Computed values

* orthorhombic V₃Mo (110) in Cmcm, #63, slab thickness = 4.9 Å: HSEsol work function φ 3.93 eV
* tetragonal BaPdAlSi₂ (100) in I-4m2, #119, slab thickness = 4.3 Å: PBEsol work function φ 3.36 eV
* orthorhombic Ag₂H₂F₅ (100) in Immm, #71, slab thickness = 5.3 Å: LDA work function φ 7.10 eV
* TaPdNiTe₃, neutral vacancy on the Ta sublattice in a sheet, 36-atom simulation cell: AM05 work function φ 4.42 eV
* tetragonal Y₂IrIn (110) in P4/mmm, #123, slab thickness = 4.9 Å: r2SCAN work function φ 3.31 eV
* Zr4In2N in I41/amd, (110) surface, 7.8 Å film: HSE06 work function φ 3.49 eV
* MnAl2Ge, (001) film, about 8 Å thick (on the ordered crystal's own axes), with Tl for the outermost Al: PBEsol work function φ 3.79 eV
* TiAgCuAl in P4mm, (110) surface, 4.0 Å film: PBEsol work function φ 4.33 eV